Calculated properties

According to WC, the (101̄0) face of hexagonal-diamond Ge (film thickness: 10.4 Å, termination: H) has an ionization potential of 4.24 eV.
At the PBE+D3(BJ) level, a freestanding sheet of Bi₃SbTe₆ (Cm) (1-layer-thick film) shows a cleavage energy of 0.45 J/m2.